CH3CHOH adsorbed on Rh(111) precovered with 1.3 hfac per nm² (1.57 nm² cell, hfac: hexafluoroacetylacetonate) was studied in rev-vdW-DF2, where its minimum bond length from adsorbed-species carbon to surface rhodium equals 2.10 angstrom, its minimum bond length from adsorbed-species oxygen to surface rhodium equals 2.17 angstrom, its length of the C–H bond in the adsorbed state equals 1.10 angstrom, its C-C bond length of the adsorbed species equals 1.51 angstrom, its length of the C–O bond in the adsorbed state equals 1.47 angstrom and its length of the O–H bond in the adsorbed state equals 0.98 angstrom.